First-principles data

trigonal Rb₆OSe₂ (P-3m1, #164) | MVS (remark: doubtful) | mh* (harmonic average over directions): 3.562 m₀
rhombohedral Sc₅C (R-3m, #166) | r2SCAN | a-axis length: 3.316 Å | length of lattice vector c: 40.96 Å | crystallographic density Dx: 3.024 g/cm^3 | average nearest-neighbor distance ⟨dNN⟩: 2.778 Å | minimum first-shell coordination distance d_min of C: 2.278 Å | distance from carbon to the furthest atom in its first coordination sphere: 2.278 Å